First-principles data

formula & symmetry & system & method & remark & result \\
\hline
AlNi$_{2}$Zr$_{2}$Sb & I$\bar{4}$2d, No. 122 & - & PET-OMat-S (machine-learned potential) & - & B$_{0}$ 122 GPa \\
TiNa$_{2}$Cl$_{6}$ & P$\bar{3}$m1, No. 164 & - & WC & - & theoretical band gap E$_{g}$ 2.0 eV \\
CdCu$_{2}$SiS$_{4}$ & Pmn2$_{1}$, No. 31 & pressure: 10 GPa & r²SCAN & without LO-TO splitting & highest-frequency Γ mode without LO–TO splitting 579 cm^-1 \\
Mo2SSe2Te & Pm & +2% biaxial strain in the (001) plane & rVV10 & - & V/N 23 Å3/atom \\
rhombohedral NbKO$_{3}$ & - & biaxially strained by +2.4% in the (11$\bar{2}$0) plane & DD-PBE0 & - & theoretical band gap E$_{g}$ 4.1 eV \\
InNiPdMg & F$\bar{4}$3m, No. 216 & - & SOGGA11 & - & density of states within about 0.2 eV of the Fermi energy 0.550 states/eV per atom; Fermi velocity averaged over the Fermi surface 6.534 10⁵ m/s \\
BeMgSi2As4 & I-42m & - & BEEF-vdW & - & formation energy from the elements -0.2 eV atom⁻¹ \\
Mg$_{2}$SrBa$_{2}$P$_{4}$ & C2/m, No. 12 & - & r2SCAN+rVV10 & - & theoretical band gap E$_{g}$ 0.4 eV \\